First-principles data

crystal & symmetry & method & result \\
\hline
Lu4Sc2Zn5Si & Cm & MACE-MPA-0 (machine-learned potential) & Hill-averaged shear modulus G_H 33.20 GPa; VRH-averaged elastic modulus E 85.32 GPa; maximum phonon frequency at Γ (simulation cell) 236.7 cm-1; excess enthalpy over a mechanical mixture of Cmmm Sc₆Zn₅Si and Cmmm Lu₆Zn₅Si 5.432 meV/atom; Poisson's ratio (Voigt–Reuss–Hill average) 0.285; isotropic aggregate V_P 3.741 km s⁻¹ \\
MoPd2Ge3 & Pmc21 & PET-OMat-S (machine-learned potential) & Hill-averaged shear modulus G_H 62.91 GPa; VRH-averaged elastic modulus E 164.5 GPa; Poisson's ratio (Voigt–Reuss–Hill average) 0.308; isotropic aggregate V_P 5.013 km s⁻¹; polycrystalline shear wave velocity 2.642 km s⁻¹; Debye temperature Θ_D from the average sound velocity 347.8 K \\